DFT results

H-covered Si(001)-2×1, with one Ge atom just under the site, reaction H* + H* → H2(g) (recombinative desorption) at neighbouring atoms of two dimers in one row (Si-H and Si-H), in-plane supercell area 2.36 nm² | transition-state theory on RPBE//r²SCAN+rVV10 (remark: r2SCAN+rVV10 missed its lab check on barriers) | log10 k (k in s⁻¹) at 400 °C -1.5 | log10 k (k in s⁻¹) at 600 °C 2.2 | log10 k (k in s⁻¹) at 800 °C 4.4 | log10 k (k in s⁻¹) at 1000 °C 6.0
H-terminated Si(111) (one H per surface Si atom), etch step (*Si)SiH3 + HF(g) + H2O(g) → *SiH + H2O(g) + SiH3F(g) (HF breaking the last Si-Si back bond, with H2O as the proton's relay), A$_{cell}$ = 1.15 nm² | transition-state theory on HSE06-D3(BJ)//r²SCAN+rVV10 with a ωB97M-V cluster correction (remark: r2SCAN+rVV10 missed its lab check on barriers) | log10 of the forward rate constant (s⁻¹) at 25 °C, starting from the adsorbed reactant -13.6 | log10 of the forward rate constant (s⁻¹) at 250 °C, starting from the adsorbed reactant -3.9 | log10 of the forward rate constant (s⁻¹) at 600 °C, starting from the adsorbed reactant 1.1
α-cristobalite SiO$_{2}$(101) with single silanols (one OH per surface Si) at 4.9 per nm², reaction O-SiH3* + O3 → O-SiH2(OOOH)* (oxidant's insertion; following O-H* + SiH3(NiPr2) → O-SiH3* + HNiPr2; the grafted Si is bonded to one O of the surface), in-plane supercell area 1.63 nm² | transition-state theory on HSE06-D3(BJ)//r²SCAN+rVV10 (remark: not checked against measurements; one determinant describes ozone poorly) | base-10 logarithm of the rate constant (s⁻¹) at 300 °C, with the adsorbed state as the initial state 9.3 | base-10 logarithm of the rate constant (s⁻¹) at 400 °C, with the adsorbed state as the initial state 9.7